r2SCAN meta-GGA gives Al at a Σ3(110) twist GB in bcc Mo (substitutional at the most open Mo site, one solute per 0.84 nm²) (remark: this method missed its lab check) an energy of the segregated solute minus that of the solute on a substitutional site in bulk Mo of 0.15 eV.